Calculated properties

Within r2SCAN+D3(BJ), Ag4S3 in I4_1/amd is found to have a formation energy of -0.01 eV/atom.
Within MS0, SrCaAuAg in F-43m is found to have a formation energy of -0.51 eV/atom.
RbAuTe in P63/mmc was studied in HSE, where its formation energy equals -0.75 eV/atom.
LiCaScF6 in P3 was studied in RPA@r2SCAN (remark: doubtful: it includes the strain energy of another functional's geometry), where its formation energy equals -3.89 eV/atom.
Within AM05, La2Ga3Ge in Pmm2 is found to have a formation energy of -0.77 eV/atom.
Within PET-OMat-S (machine-learned potential), CoPS in Pmn2_1 is found to have a formation energy of -0.56 eV/atom.
Within GGA-PBEsol, double perovskite Ba2ErTaO6 is found to have a formation energy of -3.18 eV/atom.
HfPt2Si2 in I4/mmm was studied in TM, where its formation energy equals -0.80 eV/atom.
YScIn6 in P4/mmm was studied in revTPSS, where its formation energy equals -0.39 eV/atom.
Within GGA-PBEsol, CaMgSe2 in R3m is found to have a formation energy of -1.57 eV/atom.
La2NBi in P4/nmm was studied in HSE, where its formation energy equals -1.41 eV/atom.
Ti7MnGe4 in C2/m was studied in r²SCAN, where its formation energy equals -0.60 eV/atom.
CdHg2ZnTe4 in R3m was studied in DFT-LDA, where its formation energy equals -0.24 eV/atom.
Within r²SCAN, SrMgZn2H7F in Amm2 is found to have a formation energy of -0.48 eV/atom.
Within SevenNet-0 (machine-learned potential), ScInAu2O6 in P2/m is found to have a formation energy of -1.34 eV/atom.
MgCd2ZnSe4 in Pmm2 was studied in r²SCAN, where its formation energy equals -0.95 eV/atom.